1. Ba2Sn3PbTe6 [Cm]: r2SCAN meta-GGA formation energy per atom -0.9 eV atom⁻¹
2. Sc2HfZr3Zn6 [I4mm]: HSE06 hybrid DFT formation energy per atom -0.3 eV atom⁻¹
3. Mn2Fe4PdPtCo4 [C2/m]: DFT (PBEsol) formation energy per atom 0.0 eV atom⁻¹
4. Nb2TaW6 [C2/m]: PET-OMat-S (machine-learned potential) formation energy per atom -0.1 eV atom⁻¹
5. Y6AlSb2 [P-62m]: r2SCAN meta-GGA formation energy per atom -0.8 eV atom⁻¹
6. C7NH3S [P1]: optB88-vdW (remark: doubtful: it includes the strain energy of another functional's geometry) formation energy per atom 0.0 eV atom⁻¹
7. Y5RuIr4 [P4/mmm]: HSE06 hybrid DFT (remark: doubtful: it includes the strain energy of another functional's geometry) formation energy per atom -0.8 eV atom⁻¹
8. SrPbAl2O6 [Fm-3m]: DFT (PBEsol) formation energy per atom -2.3 eV atom⁻¹
9. NdY3S6 [P21/m]: SOGGA (remark: doubtful: it includes the strain energy of another functional's geometry) formation energy per atom -2.1 eV atom⁻¹
10. TiHfZr7 [P-6m2]: r²SCAN+rVV10 formation energy per atom 0.0 eV atom⁻¹
11. MoRhPt [I4mm]: DFT (PBEsol) formation energy per atom -0.3 eV atom⁻¹
12. Pd5PtAl2 [I4/mmm]: WC (remark: doubtful: it includes the strain energy of another functional's geometry) formation energy per atom -0.6 eV atom⁻¹
13. Li4Ba4Bi3Sb [I4mm]: r2SCAN meta-GGA formation energy per atom -1.1 eV atom⁻¹
14. Ti7VCN7 [R3m]: r2SCAN meta-GGA formation energy per atom -1.7 eV atom⁻¹
15. BaSrRhGe [R3m]: PET-MAD-S 1.6 (machine-learned potential) formation energy per atom -0.6 eV atom⁻¹
16. BaZn2Si2 [I4/mmm]: HSE06 hybrid DFT (remark: doubtful: it includes the strain energy of another functional's geometry) formation energy per atom -0.3 eV atom⁻¹
17. TiNb2Ga2 [P4/mbm]: DFT (PBEsol) formation energy per atom -0.4 eV atom⁻¹
18. Na5LiO6 [R32]: RPA@r²SCAN (remark: doubtful: it includes the strain energy of another functional's geometry) formation energy per atom -1.3 eV atom⁻¹
19. Cs2SrGe2Se4 [C2/m]: DFT-LDA (remark: doubtful: it includes the strain energy of another functional's geometry) formation energy per atom -1.0 eV atom⁻¹
20. Ta4VRe6Si [Amm2]: N12 formation energy per atom -0.3 eV atom⁻¹
21. Au3SnSb2 [I4/mmm]: r2SCAN meta-GGA formation energy per atom -0.1 eV atom⁻¹
22. ZrVN2 [P3m1]: HSE06 hybrid DFT formation energy per atom -1.4 eV atom⁻¹
23. Ni3Ge2 [R-3m]: r²SCAN+rVV10 formation energy per atom -0.3 eV atom⁻¹
24. Cs2CuMnCl6 [I4/mmm]: SevenNet-0 (machine-learned potential) formation energy per atom -1.4 eV atom⁻¹
25. YNiIn [P-62m]: optPBE-vdW (remark: doubtful: it includes the strain energy of another functional's geometry) formation energy per atom -0.5 eV atom⁻¹
26. Fe5Pt4 [I4/mmm]: r2SCAN meta-GGA (remark: doubtful: it includes the strain energy of another functional's geometry) formation energy per atom -0.2 eV atom⁻¹
27. SrYAuSe3 [P21/m]: HSE06 hybrid DFT formation energy per atom -1.7 eV atom⁻¹
28. V2O5 [P21/c]: r²SCAN+D3(BJ) formation energy per atom -2.4 eV atom⁻¹ [measured: V2O5 (Pmmn): formation enthalpy = -1558 kJ/mol (298 K)]
29. Sr2Au4InSi3 [P-4m2]: DFT (PBEsol) formation energy per atom -0.5 eV atom⁻¹
30. Mn3V9Si4 [Pm-3m]: MACE-MPA-0 (machine-learned potential) formation energy per atom -0.3 eV atom⁻¹
31. Cu5Al4 [I4/mmm]: PET-OMat-S (machine-learned potential) formation energy per atom -0.2 eV atom⁻¹
32. Ca4Pd2Au [R-3m]: PET-MAD-S 1.6 (machine-learned potential) formation energy per atom -0.6 eV atom⁻¹